Formula & Symmetry & System & Method & Remark & Result \\
\hline
low-density a-InGaZnO$_{4}$ (ρ = 5.24 g/cm³) & - & O atom (neighbours In at 2.05 Å (which has 3 O), In at 2.05 Å (5 O), In at 2.14 Å (5 O); 2.2 Å from the defect) at an O vacancy (charge +1; the missing O was bonded to 3 In and 1 Zn; nearest metals In at 1.6 Å, In at 2.0 Å, In at 2.8 Å, Zn at 2.8 Å and Zn at 3.3 Å) & LAK on r²SCAN geometries & a learned potential made the glass; this form is never the stable one in HSE06 & s-projected atomic spin population (PAW sphere) 0.004 electrons; p component of the local spin magnetization in the PAW sphere 0.060 electrons \\
4H-SiC & P63mc & Cl on C's site next to interstitial F, in its lowest form at each charge & DD-r²SCAN & not checked against measurements & lowest eigenvalue of the elastic dipole tensor in charge state 0 (positive for lattice expansion) 23.9 eV; intermediate eigenvalue of the elastic dipole tensor in charge state 0 (positive for lattice expansion) 29.3 eV; largest principal value of the elastic dipole tensor in charge state 0 (positive for lattice expansion) 34.2 eV \\
initially clean Si(100)-p(2×2) with buckled dimers after adsorption of 1.7 F atoms per nm² & - & removal of one surface atom as SiF(g), 1.18 nm² cell & RPBE//r²SCAN+rVV10 & not checked against measurements; an upper bound & energy of removal at the most favourable site found, using surface ligands where any are needed 5.00 eV \\
dicobalt hexacarbonyl tert-butylacetylene adsorbed on Ru(0001), with a quarter layer of O in hcp hollows (2×2) & - & coverage 0.57 per nm², intact & r²SCAN+rVV10 & partly dissociated, with a bond stretched by over 18%; at best metastable, as a reacted form is lower in r2SCAN+rVV10; a bond of the surface opens & Bader charge on the adsorbate (net, positive for electron loss) -0.86 e; adsorption-induced work function change -0.01 eV \\
F-adsorbed InP(110) (θ = 2.7 F/nm², initially adsorbate-free surface) & - & 1.47 nm² cell & r²SCAN+rVV10 & a rebuilt layer, which a real surface needn't reach; this method missed its lab check on level shifts & shift of the vacuum level from the unmodified surface, relative to the potential deep in the slab -0.01 eV \\
rutile (titanium(IV) oxide) & - & C atom occupying a Ti lattice site & hybrid DFT (HSE06) & - & maximum stable charge state, q$_{max}$ 4 e; lowest stable charge state q 0.00 e \\
hydroxylated monoclinic ZrO$_{2}$(-111) surface (4.5 bridging OH/nm²) & - & surface O atom (bonded to O and 3 Zr; 2.7 Å below the adsorbate-free surface's top heavy atom) beside reacted XeF2 (split into Xe (with no bond to the surface) and 2 × F (on Zr)), coverage 0.75 per nm² & PBEsol ΔSCF on r²SCAN+rVV10 geometries & its lab check passed, but had no case like this; other products may be lower & O 1s BE (vs. E$_{vac}$ of the adsorbate-free surface, one-point calibration to experiment) 536.87 eV; O 1s chemical shift referenced to the substrate's own O 1s line 2.04 eV \\
dried a-SiO$_{2}$ with strained, exposed Si atoms and 1.4 free OH groups per nm² & - & surface O atom (bonded to Si, and to Al of the adsorbate; 1.7 Å below the adsorbate-free surface's top heavy atom) beside reacted AlCl3 (split into AlCl2 (on O) and Cl (on Si)), coverage 0.69 per nm² & HSE06 ΔSCF on r²SCAN+rVV10 geometries & its lab check passed, but had no case like this; one small patch, and a learned potential made the glass; the surface is metastable, as it has a lower form; other products may be lower & O 1s BE (vs. E$_{vac}$ of the adsorbate-free surface, one-point calibration to experiment) 537.03 eV; O 1s chemical shift referenced to the substrate's own O 1s line -1.13 eV \\
reaction Al(CH3CH(CH2)CH3)(dmap)* → Al(dmap)* + CH3CH(CH2)CH3* on Al/Ni-terminated NiAl(110) & - & dmap: 1-dimethylamino-2-propoxide & harmonic transition-state theory on rev-vdW-DF2 & this method missed its lab check on barriers & log10 of the forward rate constant in s⁻¹ at 200 °C 1.3; log10 of the forward rate constant in s⁻¹ at 300 °C 3.3; log10 of the forward rate constant in s⁻¹ at 400 °C 4.7; common logarithm of the rate constant of the back reaction in s⁻¹ per site, at 300 °C and unit coverages 9.6 \\
Mo & Im-3m & free-standing 0.47 nm diameter [111] nanowire, 3 atoms per repeat, 300 K, current along the wire & PBEsol + non-self-consistent spin-orbit coupling on rescaled r²SCAN geometries & not checked against measurements; the relaxation wasn't fully converged; functionals differ widely on its moments & ballistic conductance 6.94 G₀; G$_{ballistic}$/A 3.17 ×10¹⁵ S/m²; ballistic conductance per area normalized to the bulk value 2.48; fraction of bulk conductivity at the same constant scattering time 1.54 \\
added fluorine atom in amorphous Mo$_{2}$C & - & mean over cells & DFT (r2SCAN) & not checked against measurements; an unconverged hop may be higher; a learned potential made the glass & zero-point correction to the activation energy of permeation (from F2 gas) 0.02 eV \\
amorphous Si$_{42}$C$_{10}$O$_{64}$ cell representing H-free SiOC with 9 at.% C & - & one H2O molecule, at one cell's bottleneck, in a ring of 14 Si, 2 C and 12 O atoms, centred 2.95 Å from the nearest atom of the undisturbed glass, closest contact H to O 2.17 Å, at the transition state & r²SCAN+rVV10 & the glass is a bond-switching model; for the intact gas, which may also react with the glass & net charge of the molecule from Bader analysis 0.00 e; maximum intramolecular bond length d$_{max}$ 0.966 Å; maximum atomic displacement of the glass 0.04 Å; strain energy E$_{strain}$ of the host glass 0.02 eV \\
fluorinated monoclinic HfO2(-111), with 18.3 F per nm² & - & reaction Hf* + TMEDA(g) → Hf(TMEDA)* (TMEDA = tetramethylethylenediamine) at a top Hf atom (originally bonded to already come out onto the surface, 6.3 Å from its site, and has 6 F), in a rebuilt form of the surface, 1.31 nm² cell & ωB97M-V//r²SCAN+rVV10 & not checked against measurements; the surface has many rebuilt forms, and lower ones may exist; the surface is metastable, as it has a lower form & reaction energy of ligand uptake -2.91 eV \\
gas-phase reaction AlMe2(vinyl) → AlMe2 + vinyl & - & - & a collision-limit estimate on PBE0-D3(BJ) & not checked against measurements & upper bound on log10(k∞/s⁻¹) at 200 °C -21.8; upper bound on log10(k∞/s⁻¹) at 300 °C -14.8; upper bound on log10(k∞/s⁻¹) at 400 °C -9.8 \\
ZrO$_{2}$, tetragonal, S.G. P42/nmc, 6.25% of cation sites occupied by Ce & - & clamped to the polar phase's (111) plane at +2% biaxial strain, in its own lowest orientation, one quasi-random Zr30Ce2O64 cell & r²SCAN+rVV10 & - & effective number of nearest neighbors of Ce 7.4; mean bond length of cerium atoms 2.301 Å; effective number of nearest neighbors of Zr 6.3; mean bond length of zirconium atoms 2.146 Å; effective number of nearest neighbors of O 3.2; mean bond length of oxygen atoms 2.155 Å \\
α-AlF$_{3}$(01-12), five-coordinated site & - & reaction Al* + 3 F* + 2 SiBr4(g) → Al vacancy + AlFBr2(g) + 2 SiFBr3(g) at a top Al atom (originally bonded to 5 F), 1.92 nm² cell & ωB97M-V//r²SCAN+rVV10 & r2SCAN+rVV10 missed its lab check on which materials etch & overall ΔE per removed atom 4.83 eV \\
sinoite (disilicon dinitride oxide) & - & O-on-N antisite neighboring H in an interstitial position, charge -1, spin 1/2, about C1 symmetry, nucleus: Si with 1 O at 1.76 Å, 3 N at 1.77 to 1.82 Å and 1 Si at 2.48 Å, with the most spin & hybrid DFT (HSE06) & this charge is never the stable one; the isotropic part lacks core polarization & ²⁹Si isotropic hyperfine coupling constant -463 MHz; ²⁹Si anisotropic HFCC A$_{aniso}$ (A∥ = A$_{iso}$ + 2A_aniso) -28.6 MHz \\
amorphous Al2O3 with 7.2 OH per nm² & - & reaction O-H* + MoCp2H2 → O-MoH2(C5H5)* + CpH (MoCp2H2 = bis(cyclopentadienyl)dihydridomolybdenum) at a full inhibitor layer of acetylacetone (enol) (bound by Hacac + OH* → C5H7O2* + H2O; 3.6 per nm²), less one molecule per cell,, 1.11 nm² cell & r²SCAN+rVV10 & an unconfirmed saddle; one patch of a glass that a learned potential made; the slab has a lower form & partial charge of the reacting O atom at the transition state from Bader analysis -1.31 e; partial charge of the reacting H atom at the transition state from Bader analysis 0.35 e; partial charge of the reacting Mo atom at the transition state from Bader analysis 1.62 e; partial charge of the reacting C atom at the transition state from Bader analysis -0.16 e \\
Σ17 (410) symmetric tilt GB about [001] in CsCl-type RuAl & - & - & DFT (r2SCAN) & not checked against measurements & energy per unit area to cleave the defect-free crystal along the boundary planes 5.40 J m-2 \\
thermal ALD of RuSi on Ru/Si-terminated CsCl-type RuSi(110) from Ru(tmm)(CO)3, then SiHCl3, then H2 & - & doses: 10 Pa for 2 s then 100 Pa for 10 s then 100 Pa for 10 s, with 5 s purges, tmm: trimethylenemethane & a mean-field microkinetic model on r²SCAN+rVV10//rev-vdW-DF2 (worse than guessing on published processes) & this model missed its lab check; the model has no sink for the precursor's carbon, so any that stays limits growth; some by-products' volatility is assumed; no growth of RuSi, with solid SiO2 favoured; that may be false, as this functional puts deposition too far uphill & net per-cycle Ru growth at 200 °C 0.0088 atoms/nm²; net per-cycle Si growth at 200 °C 0.013 atoms/nm² \\
amorphous In-Ga-Zn oxide (In:Ga:Zn = 3:1:2) & - & Zn atom (bonded to 4 O; 2.29 Å from the defect) at an O vacancy holding one H (charge -1; as H on metal; the missing O was bonded to 3 In and 1 Zn; nearest metals In at 1.7 Å, In at 2.1 Å, In at 2.5 Å, In at 2.7 Å and Zn at 3.7 Å) & DFT (r2SCAN) & such values missed their lab check; a learned potential made the glass; it may ionize in a larger cell; metals trap two of the electrons, and in HSE06 such forms are almost never as stable as charge +1 & ⁶⁷Zn quadrupolar coupling constant C_Q -22.3 MHz; electric field gradient asymmetry parameter 0.54 \\
hydroxylated β-Ga$_{2}$O$_{3}$(010) with 5.8 terminal and 5.8 bridging OH/nm² & - & reaction O-H* + ZrCl4 → O-ZrCl3* + HCl (first ligand exchange), 1.37 nm² cell & transition-state theory on HSE06-D3(BJ)//r²SCAN+rVV10 & r2SCAN+rVV10 missed its lab check on barriers; other bonds change too; the products lie above the transition state & log10 of the surface reaction rate constant in s⁻¹, starting from the adsorbed state, at 100 °C 1.4; log10 of the surface reaction rate constant in s⁻¹, starting from the adsorbed state, at 200 °C 3.7; log10 of the surface reaction rate constant in s⁻¹, starting from the adsorbed state, at 300 °C 5.2; log10 of the surface reaction rate constant in s⁻¹, starting from the adsorbed state, at 400 °C 6.3 \\
fcc Cu Σ5 (310)[001] symmetric tilt grain boundary with Si segregant & - & substituting for Cu, 1.24 solute atoms per nm² & r²SCAN + Landauer transport & this method missed its lab check on pure metals' clean boundaries; may not be converged & solute contribution to the specific grain boundary resistance 0.038 fΩ m²; resistance-area product 0.190 fΩ m²; R̄ 17.9 %; ballistic Landauer conductance per unit area 0.9403 ×10¹⁵ S/m² \\
zinc-blende GaSb & F-43m & C on Ga's site, charge +1 & DFT (PBEsol) & the host's gap nearly or wholly closes in this functional; sensitive to a small gap between the defect's levels & direction-independent on-site spring constant k of carbon 8.8 eV/Å² \\
iridium (Ir) & Fm-3m, no. 225 & in tension along [211], other stresses relaxed & DFT (r2SCAN) & - & true axial stress σ$_{t}$ under 1% tensile strain 5.91 GPa; true axial stress σ$_{t}$ under 2.5% tensile strain 13.9 GPa; true axial stress σ$_{t}$ under 5% tensile strain 25.1 GPa \\
amorphous In-Ga-Zn oxide (In:Ga:Zn = 10:1:1) & - & O atom (neighbours Ga at 2.05 Å (which has 6 O), In at 2.13 Å (6 O), In at 2.15 Å (5 O), In at 2.19 Å (6 O)), defect-free, quenched sample 3 & LAK ΔSCF on r²SCAN geometries & not checked against measurements; a learned potential made the glass & O 1s XPS binding energy shift vs. the mean over O atoms in the defect-free film 0.36 eV \\
ligand-exchange pathway from Ga(CH$_{3}$)$_{3}$ + SiH$_{2}$Cl$_{2}$ to Ga(CH$_{3}$)$_{2}$Cl + SiH$_{2}$ClCH$_{3}$ in the gas phase & - & - & PBE0-D3(BJ)//ωB97X-D3(BJ) & not checked against measurements & ΔH‡ (298 K, singlet path, vs. separated reactants) 81.6 kJ mol⁻¹ \\
gallium monoarsenide (GaAs) & - & Mo in an interstitial position & DD-RSH-CAM & a lower state may be missing; this method missed its lab check on levels & ZPL energy for hole capture by the 0 charge state 0.86 eV; relaxation energy for hole capture in charge state 0 0.18 eV; ⟨ħω⟩ (h⁺ capture, initial q = 0) 25 meV; lower bound on the Huang–Rhys factor S for hole capture in charge state 0 7.0; classical activation energy for non-radiative capture of a hole by the defect with charge 0 0.66 eV; PL peak position for radiative hole capture by the 0 charge state 0.68 eV \\
O interstitial in amorphous In-Ga-Zn-O (In:Ga:Zn = 4:2:3) & - & at a site where it rests at charge 0 as a peroxide ion, with O bonded to Ga at 1.96 Å, Zn at 2.07 Å, and O bonded to Zn at 2.19 Å, In at 2.29 Å, In at 2.37 Å & HSE06 (relaxed in HSE06) & a learned potential made the glass; not checked against measurements, and a related check on crystals missed; the RPA puts such levels lower in energy; one site in one model & E$_{c}$ − ε(0/2-) 0.46 eV \\
nitrogen vacancy (V_N) in the vicinity of the Si$_{3}$N$_{4}$/Si(001) interface & - & 4.3 Å into the amorphous Si3N4 from interface 2, at a site bonded to 3 Si & DFT (r2SCAN) & one site in one model; the same calculation in HSE06 missed its lab check & E(+1/0) − E$_{V}$, with E$_{V}$ of Si 0.28 eV \\
thermal ALD of CoSi2 on Si-terminated CoSi2(111) from CoCp(CO)2, then SiH3N(CH3)2 & - & doses: 10 Pa for 2 s then 100 Pa for 10 s, with 5 s purges & a mean-field microkinetic model on rev-vdW-DF2 (worse than guessing on published processes) & this model missed its lab check; growth from the precursor alone may be false; the model has no sink for the precursor's carbon, so any that stays limits growth; no growth of CoSi2, with solid C favoured; that may be false, as this functional puts deposition too far uphill & net per-cycle Co growth at 400 °C 0.051 atoms/nm²; net per-cycle Si growth at 400 °C 0.10 atoms/nm² \\
clean (010) face of orthorhombic NiSi (Pnma, shortest axis b) & - & Ta atom (in Cl3Ta; bonded to 3 Cl, and to Si and 2 Ni of the surface) of reacted TaCl5 (split into Cl3Ta (on Ni and Si) and 2 × Cl (on Si)), coverage 0.89 per nm² & RPBE ΔSCF on r²SCAN+rVV10 geometries & not checked against measurements; the thin slab distorts; the surface is metastable, as it has a lower form; other products may be lower; less sure for a transition metal in a compound & Ta 4f7/2 binding energy shift relative to Ta bonded to 5 Cl in gas-phase TaCl$_{5}$, with the work function of the adsorbate-free surface added -4.63 eV \\